{"compound": "AgAlGeO₄", "space_group": "I4̄", "system": "-1.2% biaxial strain in the (001) plane", "method": "r2SCAN meta-GGA", "unit cell dimension a [Å]": 5.026, "lattice parameter c [Å]": 23.64, "ρ_calc [g/cm³]": 4.528, "average distance from each atom to its closest neighbor [Å]": 1.810, "minimum first-shell distance around Al [Å]": 1.732, "distance from Al to its farthest first-shell neighbor [Å]": 1.786}
{"compound": "carbon diselenide (CSe₂)", "space_group": "P4₂/mnm", "system": "at 4 GPa", "method": "HSE06+D3", "unit cell dimension a [Å]": 5.010, "lattice parameter c [Å]": 5.624, "ρ_calc [g/cm³]": 3.998, "average distance from each atom to its closest neighbor [Å]": 1.678, "minimum first-shell distance around Se [Å]": 1.678, "distance from Se to its farthest first-shell neighbor [Å]": 1.678}